Computed values

La₄MnSn₈ (Pmm2) by r²SCAN → nearest neighbours (Mn–Sn) 2.64 Å, nearest neighbours (Sn–Sn) 2.92 Å, nearest neighbours (La–Sn) 3.31 Å
perovskite CaO₃Os by r²SCAN → nearest neighbours (Os–O) 2.00 Å, nearest neighbours (Ca–O) 2.29 Å
Bi₂CaO₄ (Pnma) by r²SCAN → nearest neighbours (Bi–O) 2.13 Å, nearest neighbours (Ca–O) 2.42 Å
CrInS₂ (Cm) by r²SCAN → nearest neighbours (Cr–S) 2.40 Å, nearest neighbours (In–S) 2.73 Å
NiCu3 (Pnma) by r²SCAN → nearest neighbours (Cu–Cu) 2.48 Å, nearest neighbours (Ni–Cu) 2.49 Å, nearest neighbours (Ni–Ni) 2.49 Å
Ag3Sn (Pm-3m) by r²SCAN → nearest neighbours (Ag–Ag) 2.99 Å, nearest neighbours (Ag–Sn) 2.99 Å
Al₃Pt₅ (Cmmm) by r²SCAN → nearest neighbours (Pt–Al) 2.50 Å, nearest neighbours (Pt–Pt) 2.72 Å
As₂Pd₃Y (C2/m) by r²SCAN → nearest neighbours (Pd–As) 2.39 Å, nearest neighbours (Y–As) 3.05 Å, nearest neighbours (Y–Pd) 3.08 Å
PdPtSn₂ (P2₁/m) by r²SCAN → nearest neighbours (Pt–Sn) 2.73 Å, nearest neighbours (Pd–Sn) 2.77 Å
Cu₁₁La₃ (Immm) by r²SCAN → nearest neighbours (Cu–Cu) 2.43 Å, nearest neighbours (La–Cu) 2.89 Å
Hf₂Ru₃Sb₂ (R3m) by r²SCAN → nearest neighbours (Ru–Sb) 2.69 Å, nearest neighbours (Hf–Ru) 2.70 Å
SrCuInS3 (Cmcm) by r²SCAN → nearest neighbours (Cu–S) 2.33 Å, nearest neighbours (In–S) 2.65 Å, nearest neighbours (Sr–S) 2.96 Å
Au₃NiY₂ (Pmm2) by r²SCAN → nearest neighbours (Ni–Au) 2.51 Å, nearest neighbours (Au–Au) 2.73 Å, nearest neighbours (Y–Ni) 2.97 Å, nearest neighbours (Y–Au) 3.05 Å
CuPdRhTi (F-43m) by r²SCAN → nearest neighbours (Rh–Cu) 2.62 Å, nearest neighbours (Ti–Pd) 2.62 Å, nearest neighbours (Ti–Rh) 2.62 Å
OSc₃Zn₃ (Fd-3m) by r²SCAN → nearest neighbours (Sc–O) 2.24 Å, nearest neighbours (Zn–Zn) 2.57 Å
Ca₂Ge₃Ni₄Sb (P-4m2) by r²SCAN → nearest neighbours (Ni–Ge) 2.37 Å, nearest neighbours (Ni–Sb) 2.48 Å, nearest neighbours (Ca–Ni) 3.13 Å
Th7Os3 (P63mc) by r²SCAN → nearest neighbours (Th–Os) 2.85 Å
cesium difluorophosphate (Pnma) by r²SCAN → nearest neighbours (P–O) 1.48 Å, nearest neighbours (P–F) 1.58 Å, nearest neighbours (Cs–O) 3.08 Å
B₂H₂In₂K₂O₁₈P₄ (P-1) by r²SCAN → nearest neighbours (H–O) 0.97 Å, nearest neighbours (B–O) 1.45 Å, nearest neighbours (P–O) 1.51 Å, nearest neighbours (In–O) 2.12 Å, nearest neighbours (K–O) 2.78 Å
Cr₂NdO₈Rb (P-3m1) by r²SCAN → nearest neighbours (Cr–O) 1.59 Å, nearest neighbours (Nd–O) 2.35 Å, nearest neighbours (Rb–O) 3.05 Å
NiO₉P₃ (P-1) by r2SCAN+U → nearest neighbours (P–O) 1.47 Å, nearest neighbours (Ni–O) 1.99 Å
Ir₂MgSc (P4/mmm) by r²SCAN → nearest neighbours (Mg–Ir) 2.71 Å, nearest neighbours (Sc–Ir) 2.75 Å
LaSn (Cmcm) by r²SCAN → nearest neighbours (Sn–Sn) 3.04 Å, nearest neighbours (La–Sn) 3.33 Å
BeSb₂Si (I-42d) by r2SCAN+rVV10 → nearest neighbours (Be–Sb) 2.44 Å, nearest neighbours (Si–Sb) 2.58 Å